First-principles data

Formula	Space group	Case	Theory	Remark	Result
indium gallium oxide (amorphous, 1 In per 5 Ga)	-	O atom (bonded to 1 In and 2 Ga; 3.09 Å from the defect) at an O vacancy with one H 2.9 Å away (charge -1; as H on metal; the missing O was bonded to 4 Ga; the metals nearest to the vacant site are Ga at 1.4 Å, Ga at 1.5 Å, Ga at 2.4 Å, Ga at 3.5 Å and Ga at 3.8 Å)	LAK on r2SCAN geometries	such values missed their lab check; a learned potential made the glass; metals trap two of the electrons, and in HSE06 such forms are almost never as stable as charge +1	nuclear quadrupole coupling constant C_Q of ¹⁷O 6.00 MHz
zircon (ZrSiO₄)	-	V_Zr–P_Si, charge 0, spin 1/2, about C1 symmetry, nucleus: Zr with 8 O at 1.97 to 2.38 Å, 2.38 Å from the atom with the most spin	HSE06	this charge is never the stable one; the isotropic part lacks core polarization	Zr-91 spin-dipolar hyperfine constant A_dip (A∥ = A_iso + 2A_dip) 0.32 MHz
rutile TiO₂–GeO₂ with (101) superlattice ordering	-	m = 2 and n = 2 cation layers, stress σ = 0, SG P21/c, parent rutile basis	r2SCAN+rVV10	not checked against measurements	lattice parameter a 4.491 Å; lattice parameter b 4.487 Å; lattice constant c 2.927 Å; formula-unit volume 29.49 Å3; maximum deviation from 90° of the angles between lattice vectors 0.2 degrees
CH₃CHCHC(ads) → CH₂CHCHC(ads) + H(ads) on the Co(0001) surface	-	-	harmonic transition-state theory on r2SCAN+rVV10//rev-vdW-DF2	the same calculation in rev-vdW-DF2 missed its lab check on barriers; its magnetic state may differ from rev-vdW-DF2's	200 °C forward rate constant, log10(k/s⁻¹) 9.1; 300 °C forward rate constant, log10(k/s⁻¹) 9.7; 400 °C forward rate constant, log10(k/s⁻¹) 10.1; base-10 logarithm of the per-site reverse rate constant in s⁻¹ at 300 °C and unit coverages 7.8
pristine (111) facet of Pd	-	ordered monolayer of the thiol C6H6S (R-SH → RS* + ½ H2, R = phenyl), surface density 5.09 molecules per nm², 2 in each cell	optB88-vdW on rev-vdW-DF2 geometries	not checked against measurements; r2SCAN+rVV10's magnetism here may be an artefact	ΔE_rxn per molecule (vs uncoated surface + gas, negative if favourable) -1.64 eV
gallium zinc oxide (amorphous, 2 Ga per 1 Zn)	-	O atom (of a hydroxyl; neighbours Zn at 2.03 Å (which has 4 O), Ga at 2.09 Å (5 O), Zn at 2.09 Å (4 O); H at 0.973 Å; 0.97 Å from the defect) at interstitial H (charge +1; as a hydroxyl; nearest metals Ga at 2.3 Å, Zn at 2.5 Å, Zn at 2.5 Å, Ga at 2.9 Å and Ga at 3.1 Å), smeared by 1 eV, energy axis anchored to the peak position measured for ZnO	r2SCAN with half a core hole	such values missed their lab check; a learned potential made the glass	O K-edge onset energy (σ = 0.25 Mb) 534.26 eV; centroid energy of the O K-edge absorption spectrum between 528 and 548 eV 540.24 eV; photon energy of the 1st of 4 absorption maxima at the oxygen K edge 537.5 eV; O K-edge absorption peak energy (2nd of 4 peaks) 540.1 eV; energy position of peak 3 of 4 in the O K-edge absorption spectrum 545.3 eV; photon energy of the 4th of 4 absorption maxima at the oxygen K edge 547.0 eV
interstitial Zn near the a-HfO₂/a-In₃GaZn₂O₈ interface	-	2.9 Å into the amorphous HfO2 from interface 2, bonded to 5 O at charge +2	HSE06	one site in one model	total spin moment in charge state +2 0.00 μ_B; Zn–O bond length, the shortest bond of the Zn atom, in charge state +2 1.944 Å; partial charge of the zinc atom from intrinsic atomic orbitals, charge state +2 1.52 e
zinc-blende SiGe	F-43m	interstitial vanadium (V, which isn't a vacancy), an ordered alloy, charge +1, spin 2, about Td symmetry, nucleus: Si with 4 Ge at 2.40 Å, 6.06 Å from the atom with the most spin, mean of 12 alike	r2SCAN on HSE06 geometries	the ground state is unsure; a mean over unlike nuclei or directions; the isotropic part lacks core polarization	²⁹Si isotropic hf coupling (Axx + Ayy + Azz)/3 -2.65 MHz; b(²⁹Si) (A∥ = a + 2b) -0.16 MHz